DFT results

crystal	symmetry	method	remark	net magnetic moment [μB/atom]
BaMgSnS4	Ama2, No. 40	r2SCAN+rVV10	-	0.00
Th2Mo3Si4	P21/c	r2SCAN	-	0.00
MnRuAl2	Fm-3m, No. 225	r2SCAN	-	0.84
CsGaSn2S6	P1	r2SCAN	-	0.00
silicon nitride imide	Cmc21, No. 36	HSE06	-	0.00
lithium magnesium nitride	P4/nmm, No. 129	r2SCAN+rVV10	-	0.00
La2Lu2TeSe5	Cm, No. 8	optB86b-vdW	-	0.00
Pd6Se	P4/mmm	PBE	-	0.00
Mn3Ga4Si3N10	C2	r2SCAN	-	0.00
LiAs2F7	Cm, No. 8	r2SCAN+rVV10	-	0.00
silica sodalite (SiO2)	Im-3m	PBE	-	0.00
LaGa2H	P3m1	r2SCAN	-	0.00
MnGe2F6	P42/m, No. 84	r2SCAN+U	-	0.00
MoMnAs2	P63/mmc, No. 194	r2SCAN	-	0.00
SmTl3	Pm-3m	PBE	4f moments left out	0.00
Cr2O3F	Cc, No. 9	r2SCAN+U+rVV10	-	0.83